C3H8ClNO4 (P2_1/c), under 2 GPa by HSE06+D3 => calculated smallest direct gap 8.422 eV
ZrNiAgSi2 (I-4m2) by SevenNet-0 (machine-learned potential) => elastic constant C11 160.9 GPa, elastic constant C12 161.4 GPa, elastic constant C13 125.9 GPa, elastic constant C33 218.9 GPa, elastic constant C44 34.90 GPa
W2PdPtNi2 (P4mm) by HLE17 => calculated band gap 0.00 eV
Mg3Ni3P4 (P-43m) by LDA => volume 15.5 Å³ per atom
In2Au2Al3Sb7 (R3m) by PET-OMat-S (machine-learned potential) => volume 31.8 Å³ per atom
CoNi3Pd2 (P3m1) by PBEsol => density of states within about 0.2 eV of the Fermi level 1.399 states/eV per atom, spin polarisation near the Fermi level -64.97 %, largest spin moment on one atom 1.745 μB
RbPbBi (P6_3mc) by HSE06 => calculated band gap 0.48 eV
iridium monosilicide (IrSi) (P6_3/mmc) by optB88-vdW => elastic constant C13 140.3 GPa, elastic constant C33 461.0 GPa, elastic constant C44 120.2 GPa, Poisson's ratio (Hill average) 0.345, longitudinal speed of sound in a polycrystal 5.121 km/s, transverse speed of sound in a polycrystal 2.490 km/s
MnIrCoGe (F-43m) by PBEsol => elastic constant C12 207.7 GPa, elastic constant C44 109.5 GPa, largest spin moment on one atom 3.292 μB, Poisson's ratio (Hill average) 0.357, longitudinal speed of sound in a polycrystal 5.197 km/s, transverse speed of sound in a polycrystal 2.448 km/s
Ti3Se5 (C2/c) by MACE-MPA-0 (machine-learned potential) (remark: without LO-TO splitting) => highest zone-center phonon frequency 255 cm⁻¹
Ag2CaSiS4 (Pmn2_1), (001) biaxial strain, ε = +3% by PBEsol => calculated smallest direct gap 1.963 eV
LuYAsSb (R3m) by OFR2 => calculated band gap 0.00 eV